## Te2O2SeS (Pm)
rev-vdW-DF2 results
remark: doubtful: it relaxed to a cell whose proportions differ from the given one's by over 8%
volume: 19.1 A^3/atom

## NiRh3 (I4/mmm)
optPBE-vdW results
electronic density of states near the Fermi level (within about 0.2 eV): 1.562 states/eV per atom
Fermi velocity averaged over the Fermi surface: 3.040 10⁵ m/s
spin polarization near EF: -1.66 %
maximum local spin moment: 0.273 μ_B